r²SCAN run on amorphous Ga2O3, O atom (bonded to 3 Ga; 3.04 Å from the defect) at an O vacancy with one H 2.1 Å away (charge -1; as H on metal; the missing O was bonded to 3 Ga; the metals nearest to the vacant site are Ga at 1.4 Å, Ga at 1.6 Å, Ga at 2.2 Å, Ga at 3.2 Å and Ga at 3.6 Å) (remark: such values missed their lab check; a learned potential made the glass; metals trap two of the electrons) finished: quadrupole coupling C_Q of ¹⁷O = 4.75 MHz, field-gradient asymmetry η = 0.49
HSE06 run on H_i in a-In-Si-O (In:Si = 5:1), model 3 (155 atoms/cell), Fermi level at EC, reservoir ½H2 (remark: a learned potential made the glass; the activation energy is too high, to judge by measurements on In-Ga-Zn oxides) finished: lowest formation energy plus long-range migration barrier (charge +1) = 0.15 eV